Computed values

Formula, Symmetry, Functional, Enthalpy of formation [eV atom⁻¹]
AlAuTe2, #156, PBEsol, -0.13
MoZrN2, #187, MACE-MPA-0 (machine-learned potential), -0.80
GaNi2Dy6, #71, PBE, -0.37
ZnGaAlSe4, I-4, PBEsol+D3, -0.72